First-principles data

Calculations on CdPSe2S [C2/m, monoclinic] with HSE06+D3 yield a mean spacing of the layers of 6.828 Å.

Calculations on VSnSSe3 [Pm] with r2SCAN+D3(BJ) yield a mean spacing of the layers of 5.923 Å.

Calculations on Hf2ZrTiSe8 [P2/m] with HSE06+D3 yield a mean spacing of the layers of 6.286 Å.

Calculations on Ga2SeS [Pm, monoclinic] with r2SCAN+D3(BJ) yield a mean spacing of the layers of 7.921 Å.